{"formula": "orthorhombic NiCo2Nb", "sg": "Pmm2, No. 25", "xc": "RPBE", "net magnetic moment μ [μB/atom]": 0.60}
{"formula": "ilmenite-type TiMnO3", "xc": "GGA-PBE", "net magnetic moment μ [μB/atom]": 0.00}
{"formula": "CdCl2-type NiCl2", "case": "biaxial ε∥ = -3%, (0001) plane", "xc": "PBE+D3(BJ)", "net magnetic moment μ [μB/atom]": 0.67}
{"formula": "orthorhombic NiFeB", "sg": "Ima2, No. 46", "case": "pressure: 4 GPa", "xc": "GGA-PBEsol", "net magnetic moment μ [μB/atom]": 0.68}
{"formula": "trigonal VZrTi2Se8", "sg": "P-3m1, No. 164", "xc": "rVV10", "net magnetic moment μ [μB/atom]": 0.09}
{"formula": "LiSrTiH6", "sg": "F-43m", "xc": "HSE", "net magnetic moment μ [μB/atom]": 0.11}
{"formula": "triclinic NiMn2K3O6", "sg": "P-1, No. 2", "xc": "PBE+U", "net magnetic moment μ [μB/atom]": 0.58}
{"formula": "orthorhombic Sn3Ir2Fe", "sg": "Cmmm, No. 65", "case": "constrained to the FeCo2Sn3 lattice", "xc": "GGA-PBEsol", "net magnetic moment μ [μB/atom]": 0.25}